First-principles data

formula, symmetry, method, bulk elastic modulus [GPa]
TlGaTi4O10, I4/m, DFT (r2SCAN), 137
olivine MgMnGeO4, -, r2SCAN+U, 121